First-principles data

According to r2SCAN meta-GGA, TiRuIrIn (F-43m) (remark: without LO-TO splitting) has a highest Γ-point phonon frequency of 219 cm⁻¹.